r2SCAN+rVV10 gives platinum carbide (R$\bar{3}$m) an E$_f$ of 0.28 eV per atom.
r2SCAN+U gives Zn$_2$FeScO$_5$ (Pm) an E$_f$ of -2.31 eV per atom.
r2SCAN+U predicts that CuFeO(AsO$_4$) (Pnma) has an E$_f$ of -1.37 eV per atom.
r2SCAN+U+rVV10 gives LaVF7 (P21/c) an E$_f$ of -3.66 eV per atom.
r2SCAN meta-GGA gives Be$_3$CrN$_4$ (Pmn2$_1$) an E$_f$ of -0.85 eV per atom.
r2SCAN+rVV10 gives In$_2$GeTe$_4$ (P1) an E$_f$ of -0.24 eV per atom.
r2SCAN+U gives NiScRhO$_5$ (P3c1) an E$_f$ of -1.81 eV per atom.
r2SCAN+U gives HoCdMnScO6 (Pc) an E$_f$ of -2.84 eV per atom.
DFT-LDA gives CoGa$_2$ (P4/mmm) an E$_f$ of -0.30 eV per atom.
r2SCAN meta-GGA gives W9C (P1) an E$_f$ of 0.03 eV per atom.
r2SCAN meta-GGA predicts that Ir2PdGe (P21/m) has an E$_f$ of -0.21 eV per atom.
r2SCAN+rVV10 predicts that Ru$_2$SiO$_7$ (C2/c) has an E$_f$ of -1.59 eV per atom.
r2SCAN+rVV10 gives FeGeTe$_3$ (P2$_1$/m) an E$_f$ of -0.02 eV per atom.
r2SCAN+rVV10 gives Pm3TlC (Pm-3m) an E$_f$ of -0.48 eV per atom.
r2SCAN meta-GGA gives Hf$_3$B (P$\bar{3}$m1) an E$_f$ of -0.37 eV per atom.
r2SCAN meta-GGA predicts that Ta3Pt4C (Cmcm) has an E$_f$ of -0.71 eV per atom.